We ran rev-vdW-DF2 on an ordered monolayer of the carboxylic acid C7H6O2 (R-COOH → RCOO* + H*, R = phenyl, H* on a surface anion) on clean RuO₂(110) (packing density 3.4 molecules/nm², 2 per supercell) (remark: r2SCAN+rVV10's magnetism here may be an artefact; without spin, though the layer may be magnetic) and found that its mean number of adsorbate–substrate bonds is 1.5 per molecule and its mean d(O_mol–Ru_surf) is 2.07 angstrom.
We ran rev-vdW-DF2 on an ordered monolayer of the phosphonic acid C2H7O3P (R-PO(OH)2 → RPO3H* + ½ H2, R = ethyl) on clean aluminum (111) surface (packing density 3.63 molecules/nm², 1 per supercell) and found that its mean number of adsorbate–substrate bonds is 2 per molecule and its mean d(O_mol–Al_surf) is 1.94 angstrom.
When an ordered monolayer of the carboxylic acid C13H10O2 (R-COOH → RCOO* + ½ H2, R = biphenyl-4-yl) on clean nickel (111) surface (packing density 3.21 molecules/nm², 1 per supercell) is calculated with rev-vdW-DF2, the mean number of adsorbate–substrate bonds is 2 per molecule and the mean d(O_mol–Ni_surf) is 1.94 angstrom.